First-principles data

## ZnCs6Br8 [#148]
HSE06 hybrid DFT results
computed E_g (direct): 4.82 eV
computed band gap with SOC: 4.58 eV
computed lowest direct bandgap including spin-orbit interaction: 4.63 eV

## PaLa2Na2Se6 [#12]
HSE06 hybrid DFT results
computed E_g (direct): 2.06 eV

## BaP10 [#36]
HSE06 hybrid DFT results
computed E_g (direct): 2.04 eV
computed band gap with SOC: 1.93 eV

## Li2VO6P [#33]
HSE06 hybrid DFT results
computed E_g (direct): 4.93 eV
computed band gap with SOC: 4.88 eV